Simulation summary

Compound  Space group  Functional  Ideal switching field [MV/cm]
SrCa3Hf4O12  R3c  a switching path (energies and Berry phases in r2SCAN)  5.2